First-principles data

r²SCAN gives orthorhombic strontium hafnate [Cmcm] ((001) in-plane biaxial strain of +3%) a first-shell Sr bond distance (max.) of 2.755 angstrom and an out-of-plane strain normal to (001) of -1.422 %.
r²SCAN gives SrAl2O4 [Pnma] (at 2.5 GPa) a first-shell Sr bond distance (max.) of 2.584 angstrom and a relative change in volume ΔV/V$_{0}$ of -1.306 %.